First-principles data

crystal; symmetry; case; method; γ_surf [J/m²]
Y2Co3Al9; Cmcm; (110) surface, no spin; r²SCAN; 1.68
Sc2NiGe6; Cmce; (111) surface, no spin; r²SCAN+rVV10; 1.40
Ca4V2O9; P2_1/m, no. 11; (100) facet; r²SCAN+U; 0.50
P2O3; P-1, no. 2; (010) facet; r²SCAN+rVV10; 0.73